Calculated properties

Within RPBE//r2SCAN+rVV10, the etch step (*O)ZrF3 + HCl(g) → *OH + ZrClF3(g) (HCl breaking the last Zr-O back bond; once the site has reacted with 2 HF; Zr in place of the reacting Si atom; the site also has a dative bond to *OH) on α-cristobalite SiO2(101) slab terminated by 4.9 single Si–OH groups per nm² of surface (in-plane cell area of 1.63 nm²) (remark: not checked against measurements) is found to have a ΔE_ads prior to reaction (< 0 when bound) of 0.25 eV, an energy of reaction for infinitely separated reactants and products of 0.09 eV, a reaction energy from separated reactants to separated products at the most favorable site found of 0.03 eV, an E(adsorbed products) − E(separated reactants) of 0.23 eV and a desorption energy of the gas-phase product of -0.14 eV.